DFT results

rhombohedral Au₂CuSn [R3m] (-1.5% biaxial strain in the (10-10) plane) was studied in r²SCAN, where its density of states N(E) averaged over approximately E_F ± 0.2 eV equals 0.326 states/eV per atom, its mean Fermi velocity ⟨v_F⟩ equals 9.897 10⁵ m/s and its average of the two in-plane principal stresses (tension taken as positive) equals -0.147 GPa.

orthorhombic Fe₂Pd₄CuPt [Cmmm] was studied in r²SCAN, where its density of states N(E) averaged over approximately E_F ± 0.2 eV equals 0.506 states/eV per atom, its spin polarization near the Fermi level equals -37.57 % and its largest on-site spin moment equals 3.543 μ_B.

Within r²SCAN, trigonal TaSi₄C₅ [P3m1] is found to have a density of states N(E) averaged over approximately E_F ± 0.2 eV of 0.261 states/eV per atom.

Within WC, orthorhombic V₄NiPd [Cmmm] (-3% biaxial strain in the (001) plane) is found to have a density of states N(E) averaged over approximately E_F ± 0.2 eV of 1.034 states/eV per atom.

Within r²SCAN, trigonal SnGeSi [P3m1] (+1% biaxial strain in the (0001) plane) is found to have a density of states N(E) averaged over approximately E_F ± 0.2 eV of 0.029 states/eV per atom, an energy relative to the unstrained structure of 2.358 meV atom⁻¹ and an average of the two in-plane principal stresses (tension taken as positive) of 1.433 GPa.

Within r²SCAN, tetragonal SrPtSn₂Si [I4mm] is found to have a density of states N(E) averaged over approximately E_F ± 0.2 eV of 0.261 states/eV per atom.

Within r²SCAN, Sn2Ge5Si [R3m] is found to have a density of states N(E) averaged over approximately E_F ± 0.2 eV of 0.123 states/eV per atom.

Within r²SCAN, tetragonal CeFe₂Si₂ [I4/mmm] is found to have a density of states N(E) averaged over approximately E_F ± 0.2 eV of 1.002 states/eV per atom.